Ge in the Mo Σ17 (530)[001] symmetric tilt GB (bcc) (Mo-site substitution at the loosest site, GB area per solute 0.87 nm²) was studied in r²SCAN (remark: this method missed its lab check), where its segregation energy from substitutional solution in bulk molybdenum (negative when the solute is bound) equals -0.34 eV.